Calculated properties

With DFT (r2SCAN), we obtain for Hf2SnO6 [Pca21] a magnetic moment of 0.0 μB per atom.